At the rMGGAC level, the (110) face of L10 CoNi (slab thickness = 6.9 Å) (remark: doubtful: the run may have ended in a false, metastable or unconverged electronic or spin state) shows a magnetization M of 1.35 μB per atom.
At the HSE12 level, Pt<sub>6</sub>Ni<sub>5</sub>Al (space group C2/m, monoclinic) shows a magnetization M of 0.66 μB per atom.
According to HSE06, the (100) surface of Cs2ReFBr5 (space group I4mm) (11.2 Å film) (remark: not the ground state) has a magnetization M of 0.33 μB per atom.
According to PBEsol, the (110) face of Fe<sub>3</sub>CoPt<sub>4</sub> (space group P4/mmm, tetragonal) (slab thickness = 5.7 Å) has a magnetization M of 1.59 μB per atom.